## zinc-blende CdSe (F-43m), +1.5% biaxial strain in the (111) plane, other dimensions held
Stillinger-Weber (force field) results
E_strained − E_unstrained: 4.973 meV atom⁻¹
average of the two in-plane principal stresses (tension taken as positive): 1.867 GPa

## ordered TlCl₀.₅I₀.₅ (No. 38)
rev-vdW-DF2 results
computed minimum vertical band gap: 1.587 eV